Calculations on AgZr$_3$ (#139) (same cell size and shape as MgZr$_3$) with HSE06 yield a density of states within about 0.2 eV of the Fermi level of 1.010 states/eV per atom and a mean Fermi velocity of 2.971 10⁵ m/s. With PBEsol, we obtain for Al4Ga2Sb5As (R3) a longitudinal speed of sound in a polycrystal of 4.567 km/s, a transverse speed of sound in a polycrystal of 2.572 km/s and an elastic Debye temperature of 281.3 K. With mBJ, we obtain for B$_2$S$_4$Sr (#66) an electron effective mass of 0.68 electron masses. With HISS, we obtain for beta-aluminum titanate (under uniaxial strain of -1% in the [001] direction) a theoretical smallest direct gap of 5.779 eV. With LDA, we obtain for CuPtRh$_2$ (#119) a density of states within about 0.2 eV of the Fermi level of 0.973 states/eV per atom and a mean Fermi velocity of 2.987 10⁵ m/s. With r2SCAN, we obtain for Au$_5$Ta (#189) a lattice constant a of 4.961 Å, a lattice constant c of 4.878 Å, a density of 18.62 g/cm³ and a mean distance to the nearest neighbour of 2.806 Å. Calculations on SrCaY2Au4Zn4 (C2/m) (+2.4% biaxial strain in the (001) plane) with r2SCAN (remark: without LO-TO splitting) yield a highest zone-center phonon of 179 cm⁻¹. With HSE06, we obtain for AlBO$_4$Zn (#82) (P = 4 GPa) a theoretical band gap of 6.17 eV.